First-principles data

With HSE06-D3//r²SCAN+rVV10, we obtain for SiF<sub>4</sub> on fluorinated rutile SnO<sub>2</sub>(110) (4.7 terminal F and 4.7 bridging F per nm²) (molecular adsorption, coverage 0.78 nm⁻²) (remark: not checked against measurements; depends on the slab's thickness) an adsorption energy (negative if bound) of -0.34 eV.
Calculations on the point defect Ga<sub>As</sub> in gallium monoarsenide (spin-polarized, total moment 0 μB at charge state 0 and 1 μB at charge state -1) with DD-r²SCAN (remark: the spin is unsure) yield a transition level above valence band (0/-1) of 0.39 eV and a transition level below conduction band (0/-1) of 0.96 eV.
With r2SCAN meta-GGA, we obtain for an In atom (bonded to 6 O; 2.93 Å from the defect) at interstitial H (charge +1; as a hydroxyl; nearest metals In at 2.4 Å, In at 2.6 Å, In at 2.6 Å, In at 2.8 Å and In at 2.9 Å) in non-crystalline In-Ga oxide of metal composition In:Ga = 3:1 (remark: such values missed their lab check, which had only other elements; a learned potential made the glass) a quadrupole coupling C_Q of ¹¹⁵In of -131 MHz and a field-gradient asymmetry η of 0.73.
Calculations on the band of the symmetric N-H stretch of hydrogen-bonded NH2 bonded to Ru and Si (one mode per cell) at the reacting site after the step Ru(chd)(CO)3 → Ru(chd)(CO)2* + CO (chd = 1,3-cyclohexadiene) on β-Si<sub>3</sub>N<sub>4</sub>(0001) with 6.0 NH<sub>2</sub>/nm² and 6.0 NH/nm² (lateral cell size 1.5 nm²) with rev-vdW-DF2 (remark: the product may have lower forms) yield a mean length of the stretching bonds of 1.032 Å.
With rev-vdW-DF2, we obtain for CH<sub>3</sub>CH<sub>2</sub>O/Rh(111) (methylcyclopentadienyl precoverage 1.9 nm⁻²) (simulation cell of 1.57 nm² in the surface plane) a shortest bond from adsorbate O to surface Rh of 2.13 Å, a longest C-H bond length within the adsorbate of 1.11 Å, a C-C bond length within the adsorbate of 1.52 Å and a C-O bond length within the adsorbate of 1.43 Å.
With r2SCAN meta-GGA, we obtain for Ge on Al's site in IrAl (Pm-3m) (remark: not checked against measurements; the ideal crystal is unstable in this method) a solution energy (against bulk Ge and bulk Al) of 2.84 eV.
With DD-r²SCAN, we obtain for the Ti<sub>Si</sub>-N<sub>C</sub> associate in 4H-carborundum (P6<sub>3</sub>mc, hexagonal) (most favourable atomic arrangement for each defect charge) (remark: not checked against measurements) a lowest principal value of the elastic dipole (positive if it expands the crystal) (charge +1, Fermi level at the valence band top) of -4.5 eV, a middle principal value of the elastic dipole (positive if it expands the crystal) (charge +1, Fermi level at the valence band top) of 4.2 eV and a highest principal value of the elastic dipole (positive if it expands the crystal) (charge +1, Fermi level at the valence band top) of 10.1 eV.
With G0W0@ωB97X-D3(BJ)//ωB97X-D3(BJ), we obtain for gaseous HfCp(OMe)2 (name: (cyclopentadienyl)dimethoxohafnium) (remark: not checked against measurements) a binding energy of occupied level 7 (counted from the highest, with levels of like energy grouped) of 13.2 eV, a binding energy of occupied level 8 (counted from the highest, with levels of like energy grouped) of 13.4 eV, a binding energy of occupied level 9 (counted from the highest, with levels of like energy grouped) of 13.8 eV, a binding energy of occupied level 10 (counted from the highest, with levels of like energy grouped) of 15.0 eV, a binding energy of occupied level 11 (counted from the highest, with levels of like energy grouped) of 15.1 eV and a binding energy of occupied level 12 (counted from the highest, with levels of like energy grouped) of 15.3 eV.
Calculations on gaseous LaH(NEtMe)2 (name: bis(ethylmethylamido)hydridolanthanum) with binary-encounter-Bethe (BEB) theory on G0W0 levels//ωB97X-D3(BJ) (remark: not checked against measurements) yield an electron-impact ionization rate coefficient (Maxwellian electrons, kT = 2 eV) of 1.9e-15 m³/s, an electron-impact ionization rate coefficient (Maxwellian electrons, kT = 3 eV) of 1.1e-14 m³/s, an electron-impact ionization rate coefficient (Maxwellian electrons, kT = 5 eV) of 5.5e-14 m³/s and an electron-impact ionization rate coefficient (Maxwellian electrons, kT = 10 eV) of 2.4e-13 m³/s.
With PBEsol ΔSCF on r²SCAN+rVV10 geometries, we obtain for a Si atom (bonded to 2 H and 2 Cl, and to O of the surface) of intact adsorbed SiH2Cl2 on hydroxylated wurtzite ZnO(0001) with a bridging OH density of 5.6 × 10¹⁴ cm⁻² (adsorbed at a surface density of 0.92 × 10¹⁴ per cm²) (remark: not checked against measurements; the slab has an unscreened polarization field; at best metastable, as a reacted form is lower; a bond of the surface opens) a core-level Si 2p3/2 binding-energy shift (relative to Si bonded to 2 H and 2 Cl in gaseous SiH2Cl2) of -3.61 eV.
With r²SCAN+rVV10, we obtain for the reaction O-Al(iBu)2* → O-AlH(iBu)* + Me2C=CH2 (β-hydride elimination; following O-H* + Al(iBu)3 → O-Al(iBu)2* + isobutane; the grafted Al is bonded to one O and one OH of the surface) on (101)-oriented alpha-cristobalite SiO<sub>2</sub> with a silanol number of 4.9 OH/nm2 (all single silanols) (periodic cell with a 1.63 nm² cross section) a Al-H distance at the transition state (a bond that the reaction forms) of 1.69 Å, a C-H distance at the transition state (a bond that the reaction breaks) of 1.71 Å, a Al-C distance at the transition state (a bond that the reaction breaks) of 2.05 Å and a lower bound on the transition state's imaginary frequency of 606 cm-1.
With r²SCAN with semicore states, we obtain for an O atom (bonded to 4 In at 2.13 to 2.23 Å) in amorphous In-Zn oxide (In:Zn = 2:1) (defect-free, quenched sample 5) (remark: such values missed their lab check; a learned potential made the glass) a quadrupole coupling C_Q of ¹⁷O of -2.22 MHz.
Calculations on gaseous Zr2(thd)2(OiPr)6 in the saturated vapor over solid Zr2(thd)2(OiPr)6 (ordered model of a disordered molecular crystal, space group P-1, Z = 1 (primitive cell)) with r²SCAN+rVV10//rev-vdW-DF2 (remark: the same calculation in rev-vdW-DF2 missed its lab check on differences between like compounds; melting and decomposition are ignored; a very soft mode may overstate the entropy and pressure) yield a mole fraction (at the temperature where the vapor pressure is 1 Torr) of 0.19.
With r²SCAN+rVV10, we obtain for a bilayer of WSiGeN4 (N-Ge-N-W-N-Si-N from the bottom) on WSi2N4 in AbBcBbA BaAcAaB stacking (atomic planes listed from the bottom, A/B/C for anions, layers strained to share one in-plane unit cell) (remark: not checked against measurements) an interlayer spacing between the facing atomic planes of 2.840 Å, an electrostatic potential step (vacuum above minus below) of 616.1 mV, an interlayer shear mode of rigid layers of 20.4 cm-1, an interlayer breathing mode of rigid layers of 29.7 cm-1 and an electron transfer from the lower layer to the upper of -1.47 ×10¹² cm⁻².
With rev-vdW-DF2, we obtain for atomic Cl on the (110) facet of RhAl terminated by both Al and Rh, precovered with 4.9 AlCl per square nanometre (simulation cell of 1.01 nm² in the surface plane) (remark: this method missed its lab check on clean surfaces; an adsorbed state may be short-lived) an adsorption energy (negative if bound) of -3.26 eV and a change in adsorption energy from the clean surface (positive if weaker) of 0.29 eV.
With r²SCAN+rVV10, we obtain for the etch step (*Si)(*SiH)2SiH + H2O(g) + NH3(g) → (*Si)(*SiH)2Si(OH) + H2(g) + NH3(g) (H2O replacing H, with NH3 as the proton's relay) on (110) surface of silicon with every outermost atom terminated by a single hydrogen atom (periodic slab with a lateral area of 1.25 nm²) (remark: this method missed its lab check on barriers) an activation barrier (from the adsorbed state) of 0.95 eV, a transition-state energy (relative to the separated reactants) of 0.34 eV and a reverse barrier (from an intermediate) of 1.22 eV.